First-principles data

iron orthogermanate (Fe2GeO4) [I4_1/a], (001) surface, terminated by half a plane of Fe2O4 over Ge, Fe2O4 and Ge, from the bulk band edges / r2SCAN+U / valence band maximum below the vacuum level: 6.33 eV
InAl2As3 [Cc], In vacancy, in the growth that favours it most / r2SCAN+rVV10 with HSE06 band edges (remark: further charges may be stable) / defect formation energy of the +1 charge state for E_F at the valence band edge: 2.29 eV / defect formation energy of the 0 charge state for E_F at the valence band edge: 3.51 eV / defect formation energy of the -1 charge state for E_F at the valence band edge: 4.05 eV / defect formation energy of the -2 charge state for E_F at the valence band edge: 4.77 eV / defect formation energy of the -3 charge state for E_F at the valence band edge: 6.04 eV
ZnTe [F-43m], N on Te's site next to a vacancy of Te / DFT-HSE06 (remark: the host may rearrange around N_Te–v_Te(-1); N_Te–v_Te can rearrange into a lower defect) / metastable (0/1-) level relative to the valence band maximum: 0.80 eV / metastable (0/1-) level's depth below the conduction band minimum: 1.44 eV
CuP10 [P-1], C_P defect, Wyckoff position 2i (0.17, 0.13, 0.01) / r2SCAN+rVV10 with HSE06 band edges / N_unpaired (q = 0): 1 / N_unpaired (q = -1): 0.00